Simulation summary

According to HSE06 hybrid DFT, NiCu3 [Pm-3m] (on the lattice of PtCu3) has a net magnetization of 0.02 Bohr magnetons per atom.
At the GGA-PBEsol level, NaRuF6 [R-3, rhombohedral] (+0.5% biaxial strain in the (0001) plane) (remark: doubtful: it relaxed to a cell whose proportions differ from the given one's by over 8%) shows a wavenumber of the lowest-lying optical phonon at the Brillouin zone centre (negative if imaginary) of 40.22 cm-1.
According to GGA-PBEsol, BaSrGa2Ge2 [P4mm] has a N(E) within ~0.2 eV of E$_{F}$ of 0.414 states/eV per atom, a Drude ħω_p (rms average over x, y and z) of 4.834 eV, a ħω_p,ab of 5.841 eV, a free-carrier plasma energy in the c direction of 1.370 eV, a bulk resistivity × MFP, directional mean of 18.88 10⁻¹⁶ Ω m² and an in-plane ρ$_{0}$ × λ (⊥ c) of 13.41 10⁻¹⁶ Ω m².
According to r2SCAN meta-GGA, CaCuGa2Ge [I4mm] has a V/N of 18.3 Å3/atom.
At the GGA-PBEsol level, VCuGa$_{2}$ [P4/mmm, tetragonal] shows a bulk elastic modulus of 152 GPa.
At the r2SCAN meta-GGA level, NbSiAs [P4/nmm, tetragonal] shows a N(E) within ~0.2 eV of E$_{F}$ of 0.184 states/eV per atom.
According to GGA-PBEsol, Ta2V2CN [P3m1] has an E$_{f}$ of -0.76 eV per atom.
At the GGA-PBEsol level, GaBNP [P3m1, trigonal] (P = 2 GPa) shows a wavenumber of the lowest-lying optical phonon at the Brillouin zone centre (negative if imaginary) of 154.5 cm-1, an isotropic average of the lattice thermal conductivity tensor at 300 K of 146.5 W m-1 K-1, a lattice thermal conductivity perpendicular to the c axis at 300 K of 170.7 W m-1 K-1, a c-axis phonon thermal conductivity κ$_{ph}$ at T = 300 K of 98.15 W m-1 K-1 and a Tr(κ$_{L}$)/3 at 300 K with zero isotopic mass variance of 156.3 W m-1 K-1.
According to r2SCAN meta-GGA, NaGaSe$_{2}$O$_{8}$ [C2/m, monoclinic] has an effective mass of electrons of 0.51 m₀.
At the HSE06 hybrid DFT level, Zr$_{4}$Si$_{2}$CN [P-3m1, trigonal] (under biaxial strain of -0.75% in the (0001) plane) (remark: without LO-TO splitting) shows a highest-frequency Γ mode without LO–TO splitting of 592 cm-1.
At the SevenNet-0+D3(BJ) (machine-learned potential) level, Ba$_{4}$BiAsO$_{8}$ [Cmmm, orthorhombic] shows an E$_{f}$ of -2.28 eV per atom.
According to HSE06 hybrid DFT, CrRh [Pmma, orthorhombic] (P = 4 GPa) has a V/N of 12.2 Å3/atom.
At the GGA-PBEsol level, ordered KSe$_{0.5}$S$_{0.5}$ [P6$_{3}$mc, hexagonal] (under biaxial strain of +1.5% in the (0001) plane) shows a V/N of 31.6 Å3/atom.
At the HSE06 hybrid DFT level, TaTi$_{2}$N$_{3}$ [Amm2, orthorhombic] shows a N(E) within ~0.2 eV of E$_{F}$ of 0.469 states/eV per atom.
According to AM05, PbSn$_{4}$SeTe$_{4}$ [I4mm, tetragonal] has a V/N of 30.9 Å3/atom.
At the optB88-vdW level, Ga2AlPAs2 [Cm] shows a theoretical energy gap of 1.22 eV.